DFT results

Formula  Functional  Remark  n-type Schottky barrier [eV]  p-type Schottky barrier [eV]
BP(001) contacted by ZrN  r²SCAN with HSE06 band edges  this method failed a lab check: a barrier's change between two contacts on one III–V crystal; this method failed a lab check: a barrier's change between two nitrides or other such compounds on Si or Ge  1.52  0.43